DFT results

When the (013) facet of triclinic CdAl₃PbAs₅ in P1, #1 is calculated with DFT-r2SCAN, the surface formation energy is 0.70 J/m2.
We ran DFT-r2SCAN on the neutral N vacancy (V(N)) in hexagonal Al₇C₃N₃ in P6₃mc, #186 (N-rich) and found that its defect formation enthalpy ΔH_f is 4.38 eV.
We ran DFT-r2SCAN on orthorhombic ScGaTe₂Se in Pnma, #62 and found that its modulus of rigidity is 18 GPa and its Young's modulus is 46 GPa.
When TeSe2 in C2 is calculated with DFT-HSE06, the calculated direct band gap is 1.25 eV.
We ran DFT-r2SCAN on rhombohedral Sr₂NBr in R-3m, #166 and found that its enthalpy of formation is -1.52 eV atom⁻¹.
We ran DFT-HSE06 on CaB5C2N2H3 in Cm and found that its enthalpy of formation is -0.59 eV atom⁻¹.
When orthorhombic LuCoAl in Pnma, #62 is calculated with DFT-r2SCAN, the enthalpy of formation is -0.39 eV atom⁻¹.
We ran DFT-r2SCAN on the (131) facet of monoclinic Mg₄MnTaN₆ in C2, #5 and found that its surface formation energy is 1.12 J/m2.
We ran r2SCAN+rVV10 on the (10-11) facet of hexagonal CaTe in P6₃/mmc, #194 and found that its surface formation energy is 0.73 J/m2.
When cubic Lu₂Os₂O₇ in Fd-3m, #227 is calculated with DFT-r2SCAN, the modulus of rigidity is 95 GPa and the Young's modulus is 249 GPa.
We ran DFT-r2SCAN on orthorhombic Co₅Ni₇ in Cmmm, #65 and found that its enthalpy of formation is 0.00 eV atom⁻¹.
We ran r2SCAN+rVV10 on the (310) facet of monoclinic Ag₂Te₂S in C2/m, #12 and found that its workfunction is 5.04 eV.
When monoclinic Sr₃W₂O₉ in C2/c, #15 is calculated with DFT-HSE06, the calculated direct band gap is 4.45 eV, the crystallographic density D_x is 7.08 g cm⁻³ and the E_compound − E_competing phases is 29 meV/atom.
When monoclinic Sr₂SnSiN₄ in P2₁, #4 is calculated with DFT-r2SCAN, the crystallographic density D_x is 5.27 g cm⁻³, the E_compound − E_competing phases is 48 meV/atom and the atomization energy per atom is 4.73 eV atom⁻¹.
When trigonal Sc₁₈Hf₄Zn₄₁ in P3, #143 (compare: mixture) is calculated with RPBE, the V_RPBE is 18.22 Å3/atom and the energy of formation E_f at the RPBE level is -0.309 eV atom⁻¹.
When substitutional Sn on the Sc site (Sn(Sc)) in orthorhombic ScSbTe₃ in Pnma, #62 is calculated with the study of a defect in HSE06 (with r2SCAN's lattice and size correction), the HSE06 acceptor ionisation energy of the defect, measured from the top of the valence band is 0.53 eV, the HSE06 energy separation between the deepest defect level and the nearest band edge is 0.53 eV and the ionisation energy of the Sn donor (E_CBM − E_D) from HSE06 is 0.81 eV.
When orthorhombic Cu₂PdPtO₄ in Pnnm, #58 is calculated with DFT-r2SCAN, the total magnetic moment per atom is 0.00 μB per atom.
When rhombohedral CeThO₄ in R-3m, #166 is calculated with r2SCAN+rVV10, the average volume per atom is 13.9 Å3/atom.
When the (001) facet of tetragonal TaRu₂Al₂ in I4/mmm, #139 (sites: 1) is calculated with RPA, on RPBE's structures, the adsorption energy ΔE_ads of H at the random-phase approximation (RPA) level is -0.55 eV, the adsorption energy of CO in the random phase approximation is -1.16 eV and the E_ads(H) − E_ads(CO) (RPA) is 0.61 eV.
We ran DFT-HSE06 on triclinic Mo₄Sb₂O₁₇ in P-1, #2 and found that its calculated direct band gap is 2.55 eV.
When monoclinic LiBiO₂(OH)₂ in C2/c, #15 is calculated with r2SCAN+D4, the average volume per atom is 10.6 Å3/atom.
We ran r2SCAN+rVV10 on C40 NbGe₂ and found that its enthalpy of formation is -0.37 eV atom⁻¹. Experimentally, NbGe2 (P6222) has a formation enthalpy of -20.8 kcal/mol, or -0.301 eV/atom (298 K).
We ran HSE06+D3 on LiCu3I4 in Pnma and found that its calculated energy gap is 3.20 eV.
We ran DFT-r2SCAN on cubic Sr(IO₃)₂ in Pa-3, #205 and found that its enthalpy of formation is -1.07 eV atom⁻¹. When Sr(IO3)2 (P-1) is measured, the formation enthalpy is -1019.2 kJ/mol, or -1.1737 eV/atom (298 K).